formula & symmetry & measured & theory & result \\
\hline
Na2LaBiS4 & I-4m2 & - & r2SCAN+rVV10 & net spin moment 0.00 μ_B/atom \\
MgHfPt2Sb2 & I-42d & - & DFT (r2SCAN) & formation enthalpy -0.96 eV/atom \\
K$_2$MgFeH$_6$ (potassium magnesium iron hydride) & No. 225 & - & hybrid DFT (HSE06) & calculated E$_g$^dir 3.12 eV \\
LaCo$_4$B$_4$ (lanthanum cobalt boride) & No. 86 & - & DFT (r2SCAN) & volume 10.5 Å3/atom \\
BaAu$_2$Ge$_2$ (barium gold germanide) & No. 139 & - & DFT (r2SCAN) & calculated density 9.65 g/cc; E$_{coh}$ 3.81 eV/atom; DOS(E$_F$) 0.47 per eV per atom \\
wurtzite cadmium monosulfide & - & formation enthalpy -162 kJ/mol (α (hexagonal), 298 K) & DFT (PBE) & formation enthalpy -0.66 eV/atom \\
KC2N3 & Imm2 & - & hybrid DFT (HSE06) & calculated energy band gap 5.25 eV \\
KNaSnTe$_5$ (potassium sodium tin telluride) & No. 140 & - & hybrid DFT (HSE06) & calculated E$_g$^dir 1.06 eV \\
B2 H7 K1 & No. 29 & - & DFT (r2SCAN) & calculated density 1.06 g/cc; E$_{coh}$ 3.24 eV/atom \\
YbIn2Se4 & Cccm & - & r2SCAN+rVV10 & calculated density 6.38 g/cc; formation energy with respect to competing phases 40 meV per atom; E$_{coh}$ 3.72 eV/atom \\
YPtAs-type BaPtAs & - & - & r2SCAN+rVV10 & net spin moment 0.00 μ_B/atom \\
intermetallic Li$_2$PdPb & No. 225 & - & DFT (r2SCAN) & net spin moment 0.00 μ_B/atom \\